With DFT-r2SCAN, we obtain for ZrCoIrIn (F-43m) an interband ε2 at 3 eV of 18 and an interband ε2 at 5 eV of 12.
Calculations on TaPd12Sn3 (P4/mmm, tetragonal) with DFT-r2SCAN yield an average Bader volume of Ta of 12.8 Å³, an average Bader volume of Pd of 16.1 Å³ and an average Bader volume of Sn of 15.7 Å³.
Calculations on C12H8Hg2I4N6 (P-1, triclinic) with r²SCAN+rVV10 yield a n(Hg 5d) per atom summed over filled states of 10, a DOS-weighted average of E − E_VBM over occupied Hg 5d states of -5.96 eV, a n(C 2p) per atom summed over filled states of 2.7, a DOS-weighted average of E − E_VBM over occupied C 2p states of -5.72 eV, a n(N 2p) per atom summed over filled states of 3.3 and a DOS-weighted average of E − E_VBM over occupied N 2p states of -5.04 eV.
Calculations on Ca2Ag4Al5 (Immm, orthorhombic) with DFT-r2SCAN yield a heat of formation of -0.2 eV atom⁻¹.